Computed values

| formula | symmetry | case | method | result |
|---|---|---|---|---|
| cubic Ba$_2$YBiO$_6$ | Fm$\bar{3}$m | keeping the Ba$_2$YNbO$_6$ lattice | DFT (PBEsol) | B$_0$ 164 GPa |
| AgLi3 | P63/mmc | - | MACE-MPA-0 (machine-learned potential) | cell volume per atom 17.3 Å³ per atom |